First-principles data

MACE-MPA-0 (machine-learned potential) gives a P atom occupying a Sb lattice site in LaZnSbS (R-3m) (1/8 substitution) a substitutional energy of -0.05 eV.
PBEsol predicts that intermetallic WRh2Cu (I4/mmm) has a formation energy from the elements of -0.16 eV atom⁻¹.
HSE06 predicts that intermetallic SrLa2(10-11) (P-3m1) (thickness t = 12.4 Å) has a calculated band gap Eg of 0.00 eV.
MS1 predicts that the (010) facet of Ag3AuS2 (silver gold sulfide) (Ibam) (thickness t = 19.0 Å) has an electron affinity of 3.46 eV.